1. C16H11BrO [P21/c]: mTASK theoretical direct band gap 2.554 eV
2. SrCu2Se2 [C2/c, no. 15]: DFT (PBEsol) bulk modulus B 52 GPa